At the level of a mean-field microkinetic model on optB88-vdW//rev-vdW-DF2 (worse than guessing on published processes), ABC-type thermal ALD of Ni on Ni(111) (A = Ni(acac)2, B = O2, C = NH3) (doses: 10 Pa for 2 s then 100 Pa for 10 s then 100 Pa for 10 s, with 5 s purges, acac: acetylacetonate) (remark: this model missed its lab check; the model has no sink for the precursor's carbon, so any that stays limits growth; saturation is unsure, as dense layers rebuild the surface; no growth of Ni, with solid C favoured; that may be false, as this functional puts deposition too far uphill) shows a net GPC (Ni, 100 °C) of 0.00 atoms/nm².